{"compound": "clean Si(111)-2×2 with adatoms", "system": "reaction H2O(g) → OH* + H* (dissociative adsorption; OH goes to the Si adatom and H to the Si rest atom) at an adatom and the nearest rest atom (bare Si and bare Si), 1.54 nm² surface cell", "method": "RPBE//r2SCAN+rVV10", "remark": "not checked against measurements", "adsorption energy before reaction (negative if bound) [eV]": -0.09, "reaction energy (from the separated reactants to the product) [eV]": -2.03}
{"compound": "bare Mo(110) surface", "system": "reaction Mo(cht)(CO)3 → Mo(cht)(CO)3* (between the inhibitors; Mo(cht)(CO)3 = tricarbonyl(cycloheptatriene)molybdenum) at a full inhibitor layer of trimethoxy(propyl)silane (bound by Si(nPr)(OMe)3 → SiC5H13O2* + CH2O* + ½ H2; 2.0 per nm²), 1.54 nm² supercell, gas pressure 10 Pa", "method": "transition-state theory on rev-vdW-DF2//r2SCAN+rVV10", "remark": "not checked against measurements; from a constrained structure, not a true saddle; the inhibitors move aside, over an unknown barrier; the top may be a constrained point on the way into the layer; with estimated vibrations", "Arrhenius activation energy of the reaction from the adsorbed state (250 °C) [eV]": 0.98, "log10 of the rate constant of the reaction from the adsorbed state in s⁻¹ (250 °C)": 0.3, "log10 of the reverse rate constant in s⁻¹ (250 °C)": -11.7, "log10 of the reaction probability per collision (250 °C)": -12.4}
{"compound": "gas-phase formation of MoH(O)Cl2 and SiCl(CH3)3 from MoOCl3 and SiH(CH3)3 via ligand exchange", "method": "transition-state theory with Eckart tunneling on ωB97M-V//ωB97X-D3(BJ)", "remark": "not checked against measurements", "log10 of the reaction probability per collision (100 °C, high-pressure limit)": -9.0, "log10 of the reaction probability per collision (200 °C, high-pressure limit)": -8.4, "log10 of the reaction probability per collision (300 °C, high-pressure limit)": -8.1, "log10 of the reaction probability per collision (400 °C, high-pressure limit)": -7.8}
{"compound": "a free-standing (001) film of 6 cation layers cut from β (C2/m) Ga2O3", "system": "indexed on a 12.2 × 3.0 × 5.8 Å cell, 2×1 cell, with 1 NH3 taken up on each face per 37 Å² cell", "method": "one-shot HSE06 on r2SCAN+rVV10 orbitals and geometries", "remark": "not checked against measurements; sensitive to the arrangement of H", "change in ionisation energy from the bare film (from the bulk band edge, mean of both faces) [eV]": -2.97}
{"compound": "β-Si3N4", "space_group": "P63/m", "system": "B on Si's site, net spin 1 μB at charge 0 and 0 μB at charge -1", "method": "HISS + one-dimensional multiphonon theory with HSE06 coupling", "remark": "from an extrapolated curve; near or past the s-wave limit, so it only shows fast capture; such values missed their lab check badly, and real capture can be far faster", "direct multiphonon capture cross-section at 300 K (hole capture at charge -1) [cm²]": 2.3e-13}
{"compound": "lone Ru adatom at an A step (square microfacet) of Ru(0001), with Ge at every third step-edge site", "method": "transition-state theory on r2SCAN+rVV10 with PBEsol's prefactor", "remark": "this method missed its lab check on barriers; the program warned about an electronic state; functionals disagree on its spin; the slab's magnetism may be an artefact; the added element's arrangement is assumed", "rate per path of hopping on the terrace (25 °C) [s⁻¹]": 36000, "rate per path of hopping on the terrace (100 °C) [s⁻¹]": 1.4e+06, "rate per path of hopping on the terrace (250 °C) [s⁻¹]": 9.5e+07, "rate per path of hopping on the terrace (400 °C) [s⁻¹]": 9.8e+08}
{"compound": "amorphous indium gallium oxide with an atomic In:Ga ratio of 1:1", "system": "In atom (bonded to 6 O; to 5 O without the defect; 3.82 Å from the defect) at interstitial H (charge -1; as H on metal; nearest metals In at 1.9 Å, In at 2.0 Å, Ga at 2.6 Å, In at 2.9 Å and Ga at 3.4 Å)", "method": "HSE06 on r2SCAN geometries", "remark": "such values missed their lab check, which had only other elements; a learned potential made the glass; usually not the lowest form at this charge; includes a lasting rearrangement of the glass", "quadrupole coupling C_Q of ¹¹⁵In [MHz]": -305}
{"compound": "electron-induced dipolar dissociation of gaseous InH(OH2) into H⁻ and In(OH2)⁺", "method": "ωB97M-V//ωB97X-D3(BJ)", "remark": "not checked against measurements", "thermochemical threshold energy at 0 K [eV]": 6.89}
{"compound": "2H-WS2 (P63/mmc) with P on 1.56% of the S sites (5.7×10²⁰ cm⁻³)", "system": "bulk layered crystal, periodic array of neutral dopants, at the undoped r2SCAN+rVV10 lattice, no spin-orbit coupling", "method": "r2SCAN on r2SCAN+rVV10 geometries", "remark": "not checked against measurements", "Fermi level below the valence band edge [eV]": 0.319, "Fermi level below the conduction band edge [eV]": 1.418}
{"compound": "the aqueous cleavage of the Si-O bond of Si(OH)2-O in the ring Si(OH)2O(Si(OH)2O)2 (a cluster model of strained SiO2) by OH⁻", "system": "3 further explicit waters, etchant at 1 mol/L, associative path", "method": "ωB97M-V/SMD//B3LYP-D4", "remark": "this method missed its lab check", "Gibbs energy of the reactant complex relative to the separated reactants (25 °C) [kJ/mol]": -36.4, "Gibbs energy of the first transition state relative to the separated reactants (Si-O forms and 2 H transfers, 25 °C) [kJ/mol]": 20.9, "Gibbs energy of the intermediate relative to the separated reactants (adduct, 25 °C) [kJ/mol]": -17.4, "Gibbs energy of the second transition state relative to the separated reactants (Si-O breaks, 25 °C) [kJ/mol]": 8.1, "Gibbs energy of the product complex relative to the separated reactants (25 °C) [kJ/mol]": -28.4}
{"compound": "pristine W(110)", "system": "Si atom (bonded to H and 3 Cl) of intact adsorbed SiHCl3, surface coverage 0.88 nm⁻²", "method": "RPBE ΔSCF on r2SCAN+rVV10 geometries", "remark": "not checked against measurements; at best metastable, as a reacted form is lower", "core-level Si 2p3/2 binding-energy shift (relative to Si bonded to H and 3 Cl in gaseous SiHCl3, after adding the adsorbate-free surface's work function) [eV]": -1.85}
{"compound": "InGaZnO4 (IGZO)", "space_group": "P2/m, monoclinic", "system": "O self-interstitial, Ga and Zn ordered in rows, charge +1, spin 1/2, about Cs symmetry, nucleus: O with 1 O at 1.31 Å, 1 Ga at 2.04 Å and 1 In at 2.31 Å, part of the defect and with the most spin", "method": "PBEsol on HSE06 geometries", "remark": "the state is in doubt", "isotropic ¹⁷O hyperfine coupling a [MHz]": -17.0, "axial ¹⁷O hyperfine coupling b (A∥ = a + 2b) [MHz]": -67.7, "net spin on the atom (in its Voronoi cell) [electrons]": 0.405}
{"compound": "model Ru native oxide: disordered RuO2 overlayer on Ru(0001), 3.8 OH per nm²", "system": "reaction Ru(EtCp)2 → C14H17Ru* + H* (by C-H scission, on the surface's metal atoms; Ru(EtCp)2 = bis(ethylcyclopentadienyl)ruthenium) at a full inhibitor layer of (dimethylamino)trimethylsilane (bound by SiMe3(NMe2) + H* → SiC3H9* + C2H7N; 2.5 per nm²), less one molecule per cell,, 1.57 nm² surface unit cell", "method": "optB88-vdW//r2SCAN+rVV10", "remark": "not checked against measurements; its electronic state is in doubt; one patch of a glass that a learned potential made; other bonds change too", "reaction energy (from the separated reactants to the adsorbed products) [eV]": -0.42}
{"compound": "diamond-cubic germanium", "space_group": "Fd-3m, cubic", "system": "interstitial H atom next to a substitutional Sn impurity, at the measured lattice, charge -1, atom: Sn with 4 Ge at 2.61 to 2.81 Å, part of the defect", "method": "HSE06 ΔSCF on r2SCAN geometries", "remark": "such values missed their lab check, which had only other elements; one k-point can split like atoms by about 0.3 eV", "core-level Sn 3d binding-energy shift (relative to Sn on Ge's site at charge 0) [eV]": -0.71}
{"compound": "Zn–Ga pair (neutral atoms, isolated)", "system": "energies in the center-of-mass system, collision at zero impact parameter, lowest state found", "method": "scalar-relativistic r2SCAN", "remark": "not checked against measurements", "distance of closest approach (at 1000 eV) [Å]": 0.562, "distance of closest approach (at 3000 eV) [Å]": 0.3927}
{"compound": "C15 Al2Sc", "space_group": "Fd-3m, cubic", "method": "PBEsol", "remark": "not checked against measurements", "ballistic conductance per area (across the (001) plane) [×10¹⁵ S/m²]": 0.528, "ballistic conductance per area (across the (110) plane) [×10¹⁵ S/m²]": 0.545, "ballistic conductance per area (across the (111) plane) [×10¹⁵ S/m²]": 0.545, "ballistic conductance per area (mean over all planes) [×10¹⁵ S/m²]": 0.543}